First-principles data

monoclinic cobalt(II) iodate [P21, no. 4] by Boltzmann equation in r2SCAN+U (remark: without scattering by spins) => ratio of the lattice thermal conductivity in r2SCAN+U at 300 K in the best direction to that in the worst 1.76, lattice thermal conductivity in r2SCAN+U at 300 K in the worst direction 1.53 W/(m K), mean lattice thermal conductivity at 300 K by the Boltzmann equation in r2SCAN+U 2.24 W/(m K)
orthorhombic Ba4FeTaO8 [Cmmm, no. 65] by Boltzmann equation in r2SCAN+U (remark: without scattering by spins) => ratio of the lattice thermal conductivity in r2SCAN+U at 300 K in the best direction to that in the worst 1.4, lattice thermal conductivity in r2SCAN+U at 300 K in the worst direction 3.54 W/(m K), mean lattice thermal conductivity at 300 K by the Boltzmann equation in r2SCAN+U 4.41 W/(m K)
tetragonal MgMn5O8 [I-4m2, no. 119] by Boltzmann equation in r2SCAN+U (remark: without scattering by spins) => ratio of the lattice thermal conductivity in r2SCAN+U at 300 K in the best direction to that in the worst 1.8, lattice thermal conductivity in r2SCAN+U at 300 K in the worst direction 9.00 W/(m K), mean lattice thermal conductivity at 300 K by the Boltzmann equation in r2SCAN+U 13.78 W/(m K)
monoclinic Ba2SrY2Cu2PtO10 [C2/m, no. 12] by Boltzmann equation in r2SCAN+U (remark: without scattering by spins) => ratio of the lattice thermal conductivity in r2SCAN+U at 300 K in the best direction to that in the worst 1.53, lattice thermal conductivity in r2SCAN+U at 300 K in the worst direction 2.93 W/(m K), mean lattice thermal conductivity at 300 K by the Boltzmann equation in r2SCAN+U 3.87 W/(m K)
triclinic Ba2Co(SeO3)3 [P-1, no. 2] by Boltzmann equation in r2SCAN+U (remark: without scattering by spins) => ratio of the lattice thermal conductivity in r2SCAN+U at 300 K in the best direction to that in the worst 1.43, lattice thermal conductivity in r2SCAN+U at 300 K in the worst direction 0.88 W/(m K), mean lattice thermal conductivity at 300 K by the Boltzmann equation in r2SCAN+U 1.06 W/(m K)
GaCrTeO6 [P42nm] by Boltzmann equation in r2SCAN+U (remark: without scattering by spins) => ratio of the lattice thermal conductivity in r2SCAN+U at 300 K in the best direction to that in the worst 1.13, lattice thermal conductivity in r2SCAN+U at 300 K in the worst direction 25.79 W/(m K), mean lattice thermal conductivity at 300 K by the Boltzmann equation in r2SCAN+U 26.93 W/(m K)
monoclinic Ni2Te3O8 [C2/c, no. 15] by Boltzmann equation in r2SCAN+U (remark: without scattering by spins) => ratio of the lattice thermal conductivity in r2SCAN+U at 300 K in the best direction to that in the worst 1.28, lattice thermal conductivity in r2SCAN+U at 300 K in the worst direction 3.34 W/(m K), mean lattice thermal conductivity at 300 K by the Boltzmann equation in r2SCAN+U 3.68 W/(m K)
monoclinic LiNi3AlO5 [C2/m, no. 12] by Boltzmann equation in r2SCAN+U (remark: without scattering by spins) => ratio of the lattice thermal conductivity in r2SCAN+U at 300 K in the best direction to that in the worst 1.48, lattice thermal conductivity in r2SCAN+U at 300 K in the worst direction 8.96 W/(m K), mean lattice thermal conductivity at 300 K by the Boltzmann equation in r2SCAN+U 11.14 W/(m K)
hexagonal Na5Co3F12 [P-62m, no. 189] by Boltzmann equation in r2SCAN+U (remark: without scattering by electrons or spins; metallic, and in good metals electrons carry most of the heat; the lattice part leaves out scattering by electrons, so may be too high) => ratio of the lattice thermal conductivity in r2SCAN+U at 300 K in the best direction to that in the worst 2.52, lattice thermal conductivity in r2SCAN+U at 300 K in the worst direction 1.34 W/(m K), mean lattice thermal conductivity at 300 K by the Boltzmann equation in r2SCAN+U 2.03 W/(m K)
LuWO4 [P2/c] by Boltzmann equation in r2SCAN+U (remark: without scattering by spins) => ratio of the lattice thermal conductivity in r2SCAN+U at 300 K in the best direction to that in the worst 1.8, lattice thermal conductivity in r2SCAN+U at 300 K in the worst direction 4.53 W/(m K), mean lattice thermal conductivity at 300 K by the Boltzmann equation in r2SCAN+U 6.61 W/(m K)
orthorhombic barium cuprate [Cmcm, no. 63] by Boltzmann equation in r2SCAN+U (remark: without scattering by spins) => ratio of the lattice thermal conductivity in r2SCAN+U at 300 K in the best direction to that in the worst 1.92, lattice thermal conductivity in r2SCAN+U at 300 K in the worst direction 4.12 W/(m K), mean lattice thermal conductivity at 300 K by the Boltzmann equation in r2SCAN+U 5.62 W/(m K)
tetragonal Cu4O3 [I41/amd, no. 141] by Boltzmann equation in r2SCAN+U (remark: without scattering by spins) => ratio of the lattice thermal conductivity in r2SCAN+U at 300 K in the best direction to that in the worst 1.36, lattice thermal conductivity in r2SCAN+U at 300 K in the worst direction 12.51 W/(m K), mean lattice thermal conductivity at 300 K by the Boltzmann equation in r2SCAN+U 15.49 W/(m K)
Mn5O8 [C2/m] by Boltzmann equation in r2SCAN+U (remark: without scattering by spins) => ratio of the lattice thermal conductivity in r2SCAN+U at 300 K in the best direction to that in the worst 1.72, lattice thermal conductivity in r2SCAN+U at 300 K in the worst direction 9.59 W/(m K), mean lattice thermal conductivity at 300 K by the Boltzmann equation in r2SCAN+U 13.73 W/(m K)
monoclinic BaFe(PO4)2 [C2/m, no. 12] by Boltzmann equation in r2SCAN+U (remark: without scattering by electrons or spins; metallic, and in good metals electrons carry most of the heat; the lattice part leaves out scattering by electrons, so may be too high) => ratio of the lattice thermal conductivity in r2SCAN+U at 300 K in the best direction to that in the worst 1.75, lattice thermal conductivity in r2SCAN+U at 300 K in the worst direction 1.31 W/(m K), mean lattice thermal conductivity at 300 K by the Boltzmann equation in r2SCAN+U 1.74 W/(m K)
monoclinic cobalt pyrophosphate [P21/c, no. 14] by Boltzmann equation in r2SCAN+U (remark: without scattering by spins) => ratio of the lattice thermal conductivity in r2SCAN+U at 300 K in the best direction to that in the worst 1.37, lattice thermal conductivity in r2SCAN+U at 300 K in the worst direction 1.43 W/(m K), mean lattice thermal conductivity at 300 K by the Boltzmann equation in r2SCAN+U 1.68 W/(m K)
triclinic iron pyroborate [P-1, no. 2] by Boltzmann equation in r2SCAN+U (remark: without scattering by spins) => ratio of the lattice thermal conductivity in r2SCAN+U at 300 K in the best direction to that in the worst 1.46, lattice thermal conductivity in r2SCAN+U at 300 K in the worst direction 3.13 W/(m K), mean lattice thermal conductivity at 300 K by the Boltzmann equation in r2SCAN+U 3.78 W/(m K)
tetragonal Mg30MnNbO32 [P4/mmm, no. 123] by Boltzmann equation in r2SCAN+U (remark: without scattering by spins) => ratio of the lattice thermal conductivity in r2SCAN+U at 300 K in the best direction to that in the worst 1.04, lattice thermal conductivity in r2SCAN+U at 300 K in the worst direction 19.77 W/(m K), mean lattice thermal conductivity at 300 K by the Boltzmann equation in r2SCAN+U 20.31 W/(m K)
monoclinic Ba2SrCoV2F14 [C2/c, no. 15] by Boltzmann equation in r2SCAN+U (remark: without scattering by spins) => ratio of the lattice thermal conductivity in r2SCAN+U at 300 K in the best direction to that in the worst 1.25, lattice thermal conductivity in r2SCAN+U at 300 K in the worst direction 0.90 W/(m K), mean lattice thermal conductivity at 300 K by the Boltzmann equation in r2SCAN+U 1.03 W/(m K)
wolframite-type manganese molybdate [P2/c, no. 13] by Boltzmann equation in r2SCAN+U (remark: without scattering by spins) => ratio of the lattice thermal conductivity in r2SCAN+U at 300 K in the best direction to that in the worst 2.62, lattice thermal conductivity in r2SCAN+U at 300 K in the worst direction 2.72 W/(m K), mean lattice thermal conductivity at 300 K by the Boltzmann equation in r2SCAN+U 4.76 W/(m K)
trigonal MgNi2F6 [P-31m, no. 162] by Boltzmann equation in r2SCAN+U (remark: without scattering by spins) => ratio of the lattice thermal conductivity in r2SCAN+U at 300 K in the best direction to that in the worst 1.24, lattice thermal conductivity in r2SCAN+U at 300 K in the worst direction 9.64 W/(m K), mean lattice thermal conductivity at 300 K by the Boltzmann equation in r2SCAN+U 11.17 W/(m K)
SrW2O6 [C2/m] by Boltzmann equation in r2SCAN+U (remark: without scattering by spins) => ratio of the lattice thermal conductivity in r2SCAN+U at 300 K in the best direction to that in the worst 1.93, lattice thermal conductivity in r2SCAN+U at 300 K in the worst direction 3.01 W/(m K), mean lattice thermal conductivity at 300 K by the Boltzmann equation in r2SCAN+U 4.69 W/(m K)
Gd2TiO5 [Pnma] by Boltzmann equation in r2SCAN+U (remark: without scattering by spins) => ratio of the lattice thermal conductivity in r2SCAN+U at 300 K in the best direction to that in the worst 1.8, lattice thermal conductivity in r2SCAN+U at 300 K in the worst direction 5.27 W/(m K), mean lattice thermal conductivity at 300 K by the Boltzmann equation in r2SCAN+U 6.78 W/(m K)